Simulation summary

AgCuHgGeS$_{4}$ in #40 | HSE06 | near-Fermi-level density of states (DOS, window half-width ≈ 0.4 eV): 0.183 states/eV per atom
SrMg$_{2}$Ir$_{4}$Si$_{4}$ in #121, -3% uniaxial strain along [100] | PBEsol | near-Fermi-level density of states (DOS, window half-width ≈ 0.4 eV): 0.384 states/eV per atom | total energy per atom referenced to zero strain: 8.930 meV/atom | uniaxial stress (+ tensile, − compressive): -5.387 GPa
CoNiAgAl$_{3}$ in #139 | vdW-DF3-opt1 | near-Fermi-level density of states (DOS, window half-width ≈ 0.4 eV): 0.487 states/eV per atom
CuSn$_{3}$O$_{4}$ in #99 | v2-sregTM | near-Fermi-level density of states (DOS, window half-width ≈ 0.4 eV): 0.193 states/eV per atom
ZrNbMo$_{2}$Cr$_{4}$C$_{4}$ in #107 | LDA | near-Fermi-level density of states (DOS, window half-width ≈ 0.4 eV): 0.652 states/eV per atom
Fe$_{2}$Ni$_{3}$Ge in #164, at 3 GPa | PBEsol | near-Fermi-level density of states (DOS, window half-width ≈ 0.4 eV): 0.852 states/eV per atom | spin polarisation near the Fermi level: -36.55 % | maximum local spin moment: 2.642 μ_B
TaTiW$_{2}$Co$_{8}$ in #156 | PBEsol | near-Fermi-level density of states (DOS, window half-width ≈ 0.4 eV): 1.472 states/eV per atom | G$_{Hill}$: 120.5 GPa | Young's modulus (Voigt–Reuss–Hill average): 316.9 GPa | C$_{11}$: 494.2 GPa | C$_{12}$: 191.9 GPa | C$_{13}$: 174.7 GPa
BaW7O9 in P4/mmm | PBEsol | near-Fermi-level density of states (DOS, window half-width ≈ 0.4 eV): 0.548 states/eV per atom
Ti3TaC3 in Cmcm | r2SCAN | near-Fermi-level density of states (DOS, window half-width ≈ 0.4 eV): 0.344 states/eV per atom | G$_{Hill}$: 145.6 GPa | Young's modulus (Voigt–Reuss–Hill average): 362.2 GPa | Poisson's ratio (Hill): 0.244 | v$_{L}$ (polycrystal): 7.641 km/s | transverse acoustic velocity v$_{T}$ in polycrystalline form: 4.447 km/s
ordered Zr$_{0.75}$Hf$_{0.25}$Se$_{0.5}$Te$_{1.5}$ in #10, +2.4% biaxial strain in the (010) plane | r2SCAN+rVV10 | near-Fermi-level density of states (DOS, window half-width ≈ 0.4 eV): 0.211 states/eV per atom | total energy per atom referenced to zero strain: 5.963 meV/atom | average in-plane normal stress (+ tensile, − compressive): 1.326 GPa
Hf$_{3}$Co$_{6}$B$_{3}$Si$_{2}$Ge in #42, -2.25% biaxial strain in the (001) plane, other dimensions held | WC | near-Fermi-level density of states (DOS, window half-width ≈ 0.4 eV): 0.510 states/eV per atom
TaW2Mo5 in P4/mmm | TPSS | near-Fermi-level density of states (DOS, window half-width ≈ 0.4 eV): 0.485 states/eV per atom | ΔE vs. I4/mmm order: -1.462 meV/atom